DFT results

1. Cl substitutional for Al at the θ-CuAl₂ (211) twin boundary, 1 solute atom per 0.74 nm²: GGA-PBEsol (remark: not checked against measurements; the solute relaxes over 1 Å off that site) energy change on moving the solute from a substitutional site in bulk CuAl₂ to the most stable segregation site -0.79 eV